Simulation summary

## Cu3AsSe4 (I-42m), -1.5% uniaxial strain along [100]
r2SCAN results
lattice constant c: 11.12 Å
density: 5.655 g/cm³
mean distance to the nearest neighbour: 2.391 Å
shortest distance from As to its first shell of neighbours: 2.452 Å
longest distance from As to its first shell of neighbours: 2.452 Å
mean transverse strain: 0.585 %
measured: unstrained Cu3AsSe4 (I-42m): density 5.61 g/cm³; unstrained Cu3AsSe4 (tetragonal, sphalerite-like, I-42m): a = 5.57, c = 10.957 Å

## Ni₂MnCo₃Fe₂ (#47)
PBEsol results
remark: doubtful
lattice constant c: 7.237 Å

## ordered SrS₀.₂₅Se₀.₇₅ (#166), under uniaxial strain of +1% in the [112̄0] direction
PBE results
lattice constant c: 43.13 Å
density: 4.211 g/cm³
mean distance to the nearest neighbour: 3.108 Å
shortest distance from Sr to its first shell of neighbours: 3.063 Å
longest distance from Sr to its first shell of neighbours: 3.147 Å
mean transverse strain: -0.254 %

## Co₇Mo₃Ti₃ (#160), biaxial ε∥ = -1.5%, (112̄0) plane
PBEsol results
lattice constant c: 24.66 Å
density: 8.950 g/cm³
mean distance to the nearest neighbour: 2.408 Å
shortest distance from Co to its first shell of neighbours: 2.316 Å
longest distance from Co to its first shell of neighbours: 2.851 Å
strain normal to the (11-20) plane: 1.124 %

## AuCoB₂ (#38)
PBEsol results
remark: doubtful
lattice constant c: 8.379 Å

## B₂NSb (#187)
rev-vdW-DF2 results
remark: doubtful
lattice constant c: 6.428 Å

## Zn2HfSnO6 (R3), +0.8% biaxial strain in the (10-10) plane
PBE results
lattice constant c: 14.52 Å
density: 7.243 g/cm³
mean distance to the nearest neighbour: 1.994 Å
shortest distance from Hf to its first shell of neighbours: 2.062 Å
longest distance from Hf to its first shell of neighbours: 2.163 Å
strain normal to the (10-10) plane: -0.335 %

## ordered Mg₀.₅Zn₀.₅O (#187), biaxial ε∥ = -1%, (101̄0) plane
PBEsol results
lattice constant c: 4.238 Å
density: 4.549 g/cm³
mean distance to the nearest neighbour: 2.008 Å
shortest distance from Zn to its first shell of neighbours: 2.008 Å
longest distance from Zn to its first shell of neighbours: 2.119 Å
strain normal to the (10-10) plane: 1.228 %